Calculated properties

CsMn<sub>4</sub>Cl<sub>9</sub> (I4<sub>1</sub>/a) was studied in r²SCAN+U+rVV10, where its mean electron mass equals 12.00 m_e.
Within r²SCAN+U, SrLa<sub>3</sub>NiCoO<sub>8</sub> (Pm) is found to have a mean electron mass of 3.30 m_e.
Na6SrCl8 (Fm-3m) was studied in r²SCAN+rVV10, where its mean electron mass equals 0.42 m_e.
teepleite (Na<sub>2</sub>[B(OH)<sub>4</sub>]Cl) was studied in DFT (r2SCAN), where its mean electron mass equals 0.50 m_e.
ZnIn<sub>3</sub>AsSe<sub>4</sub> (P1) was studied in r²SCAN+rVV10, where its mean electron mass equals 0.13 m_e.
TlCaTiBr6 (C2/c) was studied in r²SCAN+U+rVV10, where its mean electron mass equals 5.40 m_e.
Within r²SCAN+rVV10, C<sub>10</sub>H<sub>10</sub>HgI<sub>2</sub>N<sub>4</sub> (P-1) is found to have a mean electron mass of 4.90 m_e.
GaAlSe<sub>3</sub> (Cc) was studied in r²SCAN+rVV10, where its mean electron mass equals 0.32 m_e.
Sr<sub>2</sub>AcPaO<sub>6</sub> (P2<sub>1</sub>/c) was studied in DFT (r2SCAN), where its mean electron mass equals 31.00 m_e.
C2HO2Br3 (C2/c) was studied in r²SCAN+rVV10, where its mean electron mass equals 3.60 m_e.
Within r²SCAN+rVV10, C<sub>44</sub>H<sub>26</sub> (P-1) is found to have a mean electron mass of 1.20 m_e.
RbSmHgTe<sub>3</sub> (Cmcm) was studied in r²SCAN+rVV10, where its mean electron mass equals 0.28 m_e.
K<sub>2</sub>ScNpSe<sub>4</sub> (P2/m) was studied in r²SCAN+rVV10, where its mean electron mass equals 0.64 m_e.
Within DFT (r2SCAN), CaSnV2O8 (C2/m) is found to have a mean electron mass of 2.90 m_e.
NaCaAs (F-43m) was studied in r²SCAN+rVV10, where its mean electron mass equals 0.62 m_e.
Within r²SCAN+rVV10, CsNa<sub>2</sub>Sn<sub>2</sub>Cl<sub>7</sub> (Imm2) is found to have a mean electron mass of 0.56 m_e.
Within DFT (r2SCAN), Hg<sub>3</sub>AsO<sub>4</sub> (P2<sub>1</sub>/c) is found to have a mean electron mass of 0.27 m_e.
Cs<sub>2</sub>KBi (P6<sub>3</sub>/mmc) was studied in r²SCAN+rVV10, where its mean electron mass equals 0.17 m_e.
Within DFT (r2SCAN), La<sub>10</sub>MgTi<sub>7</sub>O<sub>30</sub> (P3) is found to have a mean electron mass of 3.50 m_e.
Tl3UNp2Te6 (C2/m) was studied in r²SCAN+rVV10, where its mean electron mass equals 0.52 m_e.
Within r²SCAN+rVV10, Cs2NpBr2Cl4 (I4/mmm) is found to have a mean electron mass of 6.80 m_e.
KTlPaCl6 (P-31c) was studied in r²SCAN+rVV10, where its mean electron mass equals 28.00 m_e.
Within r²SCAN+rVV10, ordered W<sub>0.5</sub>Mo<sub>0.5</sub>Se<sub>2</sub> (P-6m2) is found to have a mean electron mass of 0.72 m_e.
Na<sub>2</sub>CaUCl<sub>8</sub> (P2/m) was studied in r²SCAN+U, where its mean electron mass equals 24.00 m_e.
CoRuF<sub>6</sub> (R-3) was studied in r²SCAN+U, where its mean electron mass equals 21.00 m_e.
GePN<sub>3</sub> (P2<sub>1</sub>) was studied in DFT (r2SCAN), where its mean electron mass equals 0.55 m_e.
BaY<sub>6</sub>Si<sub>3</sub>B<sub>6</sub>O<sub>24</sub>F<sub>2</sub> (P3m1) was studied in DFT (r2SCAN), where its mean electron mass equals 1.10 m_e.
CsRbAl<sub>2</sub>As<sub>2</sub>O<sub>7</sub> (Imm2) was studied in DFT (r2SCAN), where its mean electron mass equals 1.20 m_e.
K<sub>3</sub>HgF<sub>6</sub> (P2<sub>1</sub>/c) was studied in DFT (r2SCAN), where its mean electron mass equals 14.00 m_e.
K2Mn2C12O12·2H2O (P21/c) was studied in r²SCAN+rVV10, where its mean electron mass equals 39.00 m_e.
HgGa<sub>2</sub>Te<sub>2</sub>S<sub>2</sub> (C2) was studied in r²SCAN+rVV10, where its mean electron mass equals 0.22 m_e.
KCrP<sub>2</sub>Se<sub>7</sub> (C2) was studied in r²SCAN+rVV10, where its mean electron mass equals 1.90 m_e.